Computed values

InGa3N4 (space group Cm) by r2SCAN with spin–orbit coupling => spin-splitting energy ΔE (VB) 0.00 meV, spin-splitting energy ΔE (CB) 0.00 meV
Ag4SiS4 (space group C2) by r2SCAN => average Bader volume per Ag atom 19.5 Å3, average Bader volume per Si atom 5.8 Å3, average Bader volume per S atom 25.4 Å3